First-principles data

Os2Al3 (space group I4/mmm), free-standing 0.88 nm thick (110) film, 4 atomic layers; RPBE on rescaled r2SCAN geometries; electronic density of states at the Fermi energy, N(EF): 0.855 states/(eV atom)
adsorption of O₂ on fluorinated wurtzite ZnO(0001) carrying 5.6 bridging F per square nanometre, associative (non-dissociative) adsorption at 0.92 nm⁻²; r2SCAN+rVV10 (remark: the slab has an unscreened polarization field); shortest bond from adsorbate O to surface Zn: 2.57 Å; largest O-O bond length change upon adsorption: 0.003 Å
amorphous In-Ga-Zn oxide (In:Ga:Zn = 10:1:1), In atom (bonded to 5 O; to 6 O without the defect; 2.88 Å from the defect) at an O vacancy (charge +2; the missing O was bonded to 3 In and 1 Ga; nearest metals Ga at 2.0 Å, In at 2.3 Å, In at 2.4 Å, In at 2.9 Å and In at 3.5 Å); LAK on r2SCAN geometries (remark: such values missed their lab check, which had only other elements; a learned potential made the glass; includes a lasting rearrangement of the glass); ¹¹⁵In nuclear quadrupole coupling constant (C_Q): 345 MHz
IrSi (space group Pnma), vacancy-assisted Mn migration, Ir sublattice, paired with V_Ir, lattice parameters b < a < c, rich limits at the elemental references or the onset of spontaneous vacancy formation, other compounds not considered; r²SCAN (remark: this method missed its lab check; diffusion in real samples may be far faster); Ea for diffusion, equilibrium cv, Ir-rich: 4.33 eV; Ea for diffusion, equilibrium cv, Si-rich: 2.86 eV
amorphous In-Ga oxide (In:Ga = 3:1), O atom (bonded to 3 In and 1 Ga; 3.79 Å from the defect) at interstitial H (charge -1; as H on metal; nearest metals Ga at 1.6 Å, In at 2.3 Å, In at 3.0 Å, Ga at 3.4 Å and In at 3.5 Å); r²SCAN (remark: not checked against measurements; a learned potential made the glass; usually not the lowest form at this charge; includes a lasting rearrangement of the glass; without the cell's charged background, about 0.2 eV higher per unit of positive charge; with the core hole its sign may differ); O 1s binding energy shift in the initial-state approximation, relative to the O mean in the pristine film: 0.40 eV; initial-state oxygen 1s core-electron binding energy minus that of the same atom without the defect: 0.04 eV
rhombohedral InGaZnO₄ (R3m) with Sr substituting for 11.1% of the Zn (1.4×10²¹ dopants per cm³), Ga/Zn layer-ordered crystal, periodic neutral dopants, pristine r2SCAN cell, no SOC; r²SCAN (remark: not checked against measurements); number of free carriers each dopant contributes to the host bands: 0.00
the reaction cyclo[C(CH3)(NCH3)N(CH3)SiH2]* → cyclo[C(CH3)(NCH3)N(CH3)SiH]* + H* on Ni/Si-terminated NiSi(010) (axes b < a < c); RPBE//rev-vdW-DF2 (remark: a bond is so stretched that an adsorbate may be little more than its pieces; no saddle, as the path falls straight to the products); maximum energy along the proposed reaction path, relative to the adsorbed reactant: 0.00 eV
a-La₂Si₂O₇, one H2O molecule, static, min.-energy site, 1 cell, d(center–nearest atom) = 1.25 Å in pristine glass, min. contact d(H···O) = 1.49 Å; r2SCAN+rVV10 (remark: a learned potential made the glass; bonds of the glass change; for the intact gas, which may also react with the glass; counted from a lower form of the glass); sum of the net Bader charges of the molecule's atoms: -0.05 e; largest bond distance within the molecule: 1.023 Å; maximum displacement d_max of any glass atom: 2.23 Å; E_strain (glass): 0.36 eV
gas-phase protolysis Ru(Me-amd)2(CO)2 + HI → Ru(Me-amd)I(CO)2 + HMe-amd, HMe-amd: N,N'-dimethylacetamidine, Me-amd: N,N'-dimethylacetamidinate; r2SCAN-D4//ωB97X-D3(BJ) (ωB97X-V for some structures) (remark: the same calculation in ωB97M-V missed its lab check on transition metals' reaction enthalpies); enthalpy change of the reaction at 298 K: -8.1 kJ mol⁻¹
Al₂SiO₅-covered GaN(0001), N atom (bonded to 1 Ge at 1.81 Å and 3 Ga at 1.98 to 2.13 Å; bonded to the added Ge; 1.5 Å into the GaN from the interface at the Ga face (0001) of GaN) at a Ga dangling bond (backed by three N) with Ge in place of the Ga (charge +2; 1.3 Å into the GaN from the interface at the Ga face (0001) of GaN) in a stack; r2SCAN ΔSCF on HSE06 geometries (remark: atoms' shifts narrowly missed their lab check; one small model of the interface); N 1s binding energy shift referenced to the average in the interior of defect-free GaN: 1.98 eV
MoN (space group Pnma), interstitial O diffusion, O substitutional on a N site by kick-out in the ground state, highest saddle of [010] migration, O coordinated by 2 Mo + 2 N; r²SCAN; net Bader charge of oxygen: -1.04 e; V_Bader(O): 8.1 Å³
Rh atom inserted into amorphous Ge₂As₃Se₅, q = +2, average of the lowest-energy sites of the cells; r²SCAN (remark: a learned potential made the glass; the guest binds to a flaw of the glass in some cells; charge or spin leaves the guest in some cells; an electronic state is unsure); QB(Rh): 0.07 e; total magnetic moment: 1 μ_B
gas-phase protolysis Ir(cod)Cp + HI → Ir(cod)I + CpH, cod: 1,5-cyclooctadiene; transition-state theory with Eckart tunneling on PW6B95-D3(BJ)//ωB97X-D3(BJ) (remark: the same calculation in ωB97M-V missed its lab check on rates); log10 of the high-pressure-limit rate constant (cm³ molecule⁻¹ s⁻¹) at 100 °C: -24.2; log10 of the high-pressure-limit rate constant (cm³ molecule⁻¹ s⁻¹) at 200 °C: -22.0; log10 of the high-pressure-limit rate constant (cm³ molecule⁻¹ s⁻¹) at 300 °C: -20.7; log10 of the high-pressure-limit rate constant (cm³ molecule⁻¹ s⁻¹) at 400 °C: -19.7
c-BN, Pt-for-B substitution, Δμi = 0 for all elements, relative to the elemental phases; HSE (remark: a hybrid suits this metal reservoir poorly; not checked against measurements); E_form (EF at midgap): 13.07 eV; lowest-formation-energy charge state at midgap: 0.00 e; defect formation energy of the +2 charge state for EF at the valence band edge: 10.69 eV; defect formation energy of the +1 charge state for EF at the valence band edge: 11.30 eV; defect formation energy of the 0 charge state for EF at the valence band edge: 13.07 eV; defect formation energy of the -1 charge state for EF at the valence band edge: 16.64 eV
bare Ta(110), ordered monolayer of the alkyne C14H26 (R-C≡CH → RCC* + ½ H2, R = dodecyl), 5.21 molecules per nm², 2 per cell; rev-vdW-DF2 (remark: this kind of calculation missed its lab check); film thickness from the topmost atom of the uncoated substrate to the topmost atom of the monolayer, ignoring hydrogen: 16.1 Å
amorphous oxide of In and Zn in the atomic ratio 1:3, Zn atom (bonded to 4 O; 3.78 Å from the defect) at interstitial H (charge +1; as a hydroxyl; nearest metals Zn at 2.2 Å, Zn at 2.5 Å, In at 2.7 Å, In at 2.8 Å and Zn at 2.8 Å); r²SCAN (remark: not checked against measurements; a learned potential made the glass; without the cell's charged background, about 0.2 eV higher per unit of positive charge; with the core hole its sign may differ); Zn 1s binding energy shift in the initial-state approximation, relative to the Zn mean in the pristine film: -0.14 eV; initial-state zinc 1s core-electron binding energy minus that of the same atom without the defect: 0.04 eV
α-cristobalite SiO2(101) with 4.9 single silanols per nm², etch step (*O)3SiF + HF(g) + NH3(g) → (*O)2SiF2 + *OH + NH3(g) (HF breaking the Si-O back bond, with NH3 as the proton's relay), 1.63 nm² cell; rev-vdW-DF2//r2SCAN+rVV10 (remark: not checked against measurements; a proton is already shared or passed in the adsorbed state); coadsorption energy of the two molecules before reaction (negative = bound): -1.62 eV
(1̄11) face of β-ZrF₄, reaction ZrI3* + F* + HI(g) → ZrI4* + HF(g) at a top Zr atom (originally bonded to 6 F), cell area 1.80 nm²; rev-vdW-DF2//r2SCAN+rVV10 (remark: not checked against measurements); reaction energy of ligand uptake: 1.01 eV
clean In₀.₅Ga₀.₅As(110), C atom (bonded to O and 2 C; one of 2 alike) of intact adsorbed acetylacetone (enol), adsorption density 0.69 nm⁻²; r2SCAN+rVV10 (remark: the alloy is an ordered stand-in); carbon–oxygen bond length: 1.32 Å; shortest C-C bond distance: 1.38 Å; maximum bond distance r_max(C–C): 1.48 Å; z coordinate relative to the highest non-hydrogen atom of the slab without adsorbate: 2.5 Å
amorphous oxide of Ga and Zn in the atomic ratio 5:1, O atom (bonded to 3 Ga; 3.50 Å from the defect) at an O vacancy (charge 0; the missing O was bonded to 3 Ga; nearest metals Ga at 1.5 Å, Ga at 1.7 Å, Ga at 2.9 Å, Ga at 3.0 Å and Zn at 3.5 Å); r²SCAN (remark: not checked against measurements; a learned potential made the glass; with the core hole its sign may differ); O 1s binding energy shift in the initial-state approximation, relative to the O mean in the pristine film: 0.19 eV; initial-state oxygen 1s core-electron binding energy minus that of the same atom without the defect: -0.24 eV
the reaction SiH2I2* → SiHI2* + H* on Ni-terminated δ-Ni2Si(100) (axes b < a < c) precovered with 2.9 CH2CHCH2 per nm², 1.05 nm² cell; r2SCAN+rVV10//rev-vdW-DF2 (remark: not checked against measurements; the layer rearranges into a higher form than its reference, and a lower one may exist; it may split as it lands); reaction energy for separately adsorbed reactants and products: -0.58 eV
reaction Ru(Me-amd)2(CO)2* → Ru(CH3NC(CH3)NCH2)(Me-amd)(CO)2* + H* on Ru(0001) precovered with 4.4 C2H5 per nm², 1.59 nm² cell, Me-amd: N,N'-dimethylacetamidinate; harmonic transition-state theory on r2SCAN+rVV10//rev-vdW-DF2 (remark: the same calculation in rev-vdW-DF2 missed its lab check on clean surfaces' barriers; the layer rearranges into a higher form than its reference, and a lower one may exist; the search may have missed a lower arrangement of the layer; may be too fast, as any rise to the separated fragments isn't counted); log₁₀ of the forward rate constant kf (s⁻¹) at 200 °C: 9.1; log₁₀ of the forward rate constant kf (s⁻¹) at 300 °C: 9.8; log₁₀ of the forward rate constant kf (s⁻¹) at 400 °C: 10.3; log10 of the reactive uptake coefficient at 300 °C, excluding site blocking by the layer: 0.0
surface reaction N₂H₄(ads) → NH₂NH(ads) + H(ads) on Cp-covered Mo(321) (2.4 Cp nm⁻²), A = 1.67 nm²; harmonic transition-state theory on rev-vdW-DF2 (remark: this method missed its lab check on clean surfaces' barriers; the layer has a lower arrangement that the search missed; any barrier to entering the layer is left out); log10 of the reactive uptake coefficient at 300 °C, excluding site blocking by the layer: 0.0
bixbyite In₂O₃, complex of a F-for-O substitution and a C-for-O substitution, C1 geometry, q = -1; r²SCAN; average C–In bond length over 4 bonds to the defect C: 2.132 Å; average F–In bond length over 2 bonds to the defect F: 2.210 Å; total spin magnetic moment: 0 μ_B